Computed values

With HSE06 hybrid DFT, we obtain for wurtzite SiGe (space group P63mc, no. 186) a calculated smallest valence-to-conduction band gap at the same k-point of 1.018 eV.
Calculations on 4H-silicon carbide (starting from P63mc structure 1) with GW (G0W0 from PBE) yield a calculated smallest valence-to-conduction band gap at the same k-point of 4.323 eV. In experiments on SiC (3C, F-43m), the smallest direct gap is 5.8 eV (X5v-X1c critical point transition, assigned with band calculation, reflectivity).
With LDA (VWN), we obtain for α-stannous oxide (space group P4/nmm, no. 129) (+1.6% biaxial (100) strain at constant perpendicular cell length) a calculated smallest valence-to-conduction band gap at the same k-point of 1.982 eV. In experiments on unstrained SnO (P4/nmm), the smallest direct gap is 2.27 eV.
With HSE06@PBE, we obtain for Al8C4S3O (space group R3m, no. 160) (+1.5% biaxial (0001) strain at constant perpendicular cell length) a calculated smallest valence-to-conduction band gap at the same k-point of 1.295 eV.
With GW (G0W0 from PBEsol), we obtain for In4Se3S (space group P3m1) a calculated smallest valence-to-conduction band gap at the same k-point of 0.879 eV.
With RPBE, we obtain for WO3 (tungsten(VI) oxide) (space group P-421m, no. 113) a calculated smallest valence-to-conduction band gap at the same k-point of 0.915 eV. When WO3 (P21/c) is measured, the smallest direct gap is 3.5 eV (direct optical gap, photoelectrochemical).
With optB86b-vdW, we obtain for LaYAl2O6 (space group I-42m) (-4.5% uniaxial strain along [001], other dimensions held) a calculated smallest valence-to-conduction band gap at the same k-point of 3.979 eV.
With HSE06 hybrid DFT, we obtain for a free-standing 2D crystal of HfSnS2Se2 a calculated smallest valence-to-conduction band gap at the same k-point of 1.666 eV.
With HSE06@PBE, we obtain for Al4NPAs2 (space group Cm, no. 8) (+1.5% (001) biaxial strain) (remark: doubtful: the gap is so narrow that the bands may be crossed or inverted) a calculated smallest valence-to-conduction band gap at the same k-point of 0.064 eV.
With HSE03+SOC, we obtain for delafossite CuAlO2 (space group R-3m) a calculated smallest valence-to-conduction band gap at the same k-point of 3.784 eV.
With SCAN, we obtain for TiSiO4 (titanium orthosilicate) (space group P2, no. 3) (under uniaxial strain of -1.2% in the [010] direction) a calculated smallest valence-to-conduction band gap at the same k-point of 4.110 eV.
Calculations on HfSiO4 (space group P312) with HSE06@PBE yield a calculated smallest valence-to-conduction band gap at the same k-point of 6.381 eV.
Calculations on KScTi2O6 (space group Amm2) (on the lattice of KScSn2O6) with PW91+U yield a calculated smallest valence-to-conduction band gap at the same k-point of 3.147 eV.
With HSE06@PBE, we obtain for Cs2Cd2Cl3Br3 (space group P-6m2, no. 187) (+3% (10-10) biaxial strain) a calculated smallest valence-to-conduction band gap at the same k-point of 4.128 eV.
With HSE06@PBE, we obtain for CdMg2ZnTe4 (space group P-42m) (+1% uniaxial strain along [100]) a calculated smallest valence-to-conduction band gap at the same k-point of 2.322 eV.
Calculations on cuprite-type silver(I) oxide (under uniaxial strain of +0.75% in the [110] direction) with DFT (PBE) (remark: doubtful: the gap is so narrow that the bands may be crossed or inverted) yield a calculated smallest valence-to-conduction band gap at the same k-point of 0.052 eV. As measured, unstrained Ag2O (Pn-3m) has a band gap of 1.2 eV.